Computed values

hexagonal Ba2Mg12Pt7 (P-6, no. 174) by r²SCAN → average QTAIM charge of Ba 1.21 e, average QTAIM charge of Mg 1.52 e, average QTAIM charge of Pt -2.95 e
cubic Y4SnBi3 (Pm-3m, no. 221) by r2SCAN+rVV10 → electric field gradient Vzz at Sn 0.00 ×10²¹ V/m², electric field gradient Vzz at Bi -3.80 ×10²¹ V/m², ηQ(Bi) 0.00, size of the Bi NMR quadrupolar coupling CQ 38.7 MHz, highest-frequency Bi NQR line 6.46 MHz
tetragonal Y2MgIr3Ge4 (P-4m2, no. 115) by r²SCAN → intensity reflection coefficient at 450 nm 39 %, intensity reflection coefficient at 550 nm 43 %, intensity reflection coefficient at 633 nm 53 %, intensity reflection coefficient at 650 nm 54 %
monoclinic Li3La2PuSe6 (C2/m, no. 12) by HSE06 → calculated smallest valence-to-conduction band separation at the same k-point 2.45 eV